{"formula": "clean W(110)", "case": "HfCl4 adsorbed on a full inhibitor layer of hexafluoroacetylacetone (enol) (bound by Hhfac → C5HO2F6* + ½ H2; 2.0 per nm²), 1.48 nm² cell", "xc": "r²SCAN+rVV10", "nearest-neighbour distance from the molecule's Cl to surface W [Å]": 2.66, "closest approach of the molecule's Hf to any inhibitor F atom [Å]": 2.44, "precursor Hf height above the top non-hydrogen atom of the undisturbed layer [Å]": 0.3, "net Bader charge on the adsorbed molecule [e]": 0.06}